Calculated properties

NaPtInPb (F-43m, cubic), (110) facet, t_film = 9.7 Å
functional: PBEsol
E_surf: 0.2 J m⁻²

InGaAl2Sb4 (Cm, monoclinic)
functional: PET-OMat-S (machine-learned potential)
ΘD (elastic): 238.2 K

Y4Hf3ZrO14 (R-3m, rhombohedral)
functional: SevenNet-l3i5 (machine-learned potential)
E_f: -3.5 eV atom⁻¹

B1 MgO, (110) facet, t_film = 18.0 Å
functional: PBEsol+D3(BJ)
ionization potential (IP): 4.7 eV
measured: MgO (Fm-3m): ionisation energy 6.7 eV (MIES)